Computed values

Calculations on a Ga atom (neighbours O at 1.85, 1.85, 1.90 and 1.90 Å; nearest metal Zn at 2.87 Å; 2.46 Å from the defect) at interstitial H (charge +1; as a hydroxyl; nearest metals Zn at 2.3 Å, Zn at 2.4 Å, Ga at 2.5 Å, Ga at 2.8 Å and In at 3.2 Å) in a-InGaZnO$_4$ model prepared by cooling at 270 K/ps with LAK ΔSCF on r2SCAN geometries (remark: not checked against measurements; a learned potential made the glass; without the cell's charged background, about 0.2 eV higher per unit of positive charge) yield a Ga 2p core-level shift (CLS) from the mean Ga binding energy in the pristine film of 0.66 eV.